DFT results

Q: What does r2SCAN meta-GGA give for BaCu4Ga4 [I4/m]?
A: The interband imaginary permittivity ε″ at 3 eV is 13 and the interband imaginary permittivity ε″ at 5 eV is 6.0.

Q: What does r2SCAN meta-GGA give for Sc2RhPt [P4/mmm, no. 123]?
A: The bare Drude plasma energy is 5.98 eV, the minimum unscreened plasma energy over polarizations is 5.48 eV, the lowest plasmon energy is 11.58 eV, the LSPR quality factor −ε′/ε″ (λ = 633 nm) is 0.85, the opaque-surface solar absorptance α_sol is 37 % and the visible light transmission (VLT) through a 10 nm film is 52 %.

Task: estimate the r2SCAN meta-GGA result for KBa2P5O15 [Pc].
Answer: hydrostatic pressure coefficient of the energy gap 71.1 meV/GPa, calculated band gap volume deformation potential -2.97 eV, calculated logarithmic volume derivative of the minimum direct bandgap -3.25 eV and bulk modulus 41.8 GPa

Task: estimate the r2SCAN meta-GGA result for Sc2PdSi [P21/m].
Answer: shear modulus G 52.8 GPa, Young's modulus (Y) 135 GPa, ν 0.28, density 4.95 g/cm³, bulk modulus 101 GPa and universal anisotropic index 0.63

Q: What does HSE06 hybrid DFT give for MoO2F2 [Cmcm, no. 63]?
A: The calculated E_gap is 4.4 eV.

Task: estimate the r2SCAN meta-GGA result for Ti4NbAu3 [P4/mmm, no. 123].
Answer: total magnetic moment per atom 0.0 μB/atom

Q: What does r2SCAN meta-GGA give for WPd2Cu [P4/mmm, no. 123]?
A: The calculated E_gap is 0.0 eV.

Task: estimate the r2SCAN meta-GGA result for Mg2AgGa5 [I4/mmm, no. 139].
Answer: principal EFG component V_zz at the Mg site -1.01 ×10²¹ V/m², η of the EFG at Mg 0.00, Mg NQCC (absolute value) 4.87 MHz, Mg NQR frequency ν_NQR (highest line) 1.46 MHz, principal EFG component V_zz at the Ag site -1.82 ×10²¹ V/m² and η of the EFG at Ag 0.00

Task: estimate the r2SCAN meta-GGA result for Ca2Au5Zn12 [R-3m, no. 166].
Answer: L* 88, CIE 1976 a* coordinate 1, CIELAB yellow-blue coordinate b* 4 and CIELAB chroma C* 4

Q: What does r2SCAN meta-GGA give for MgZrCu2 [P63/mmc]?
A: The volume per atom is 16 Å^3/atom.

Task: estimate the r2SCAN+rVV10 shifted to the HSE06 gap result for C16H12FeN8 [C2/c, no. 15].
Answer: n (λ = 589 nm, E at 47° to a) 1.73, refractive index at 589 nm for light polarized along b 1.95 and refractive index at 589 nm at 40° to the c axis 2.11

Task: estimate the r2SCAN meta-GGA result for Sr2In7Ge [P-4m2].
Answer: worst-axis ρ_0λ 138 ×10⁻¹⁶ Ω m²